DFT results

Formula	Symmetry	Case	Theory	Remark	Result
SrLaGaO4	No. 107	(100) surface, 3.8 Å thick layer	LAK	doubtful: it includes the strain energy of another functional's geometry	surface energy 1.0 J/m²
CoPtGeSi	P21	(100) surface, 4.8 Å film	optB86b-vdW	-	density of states within about 0.2 eV of the Fermi level 0.871 states/eV per atom
Rb3As	No. 194	arsenic-site germanium (Ge_As), on 1 of 6 sublattice sites	DFT (r2SCAN)	doubtful	density of states within about 0.4 eV of the Fermi level 0.285 states/eV per atom
GePbCSn	No. 156	(11-20) surface, 8.1 Å thick layer	DFT (PBEsol)	-	electron affinity 4.1 eV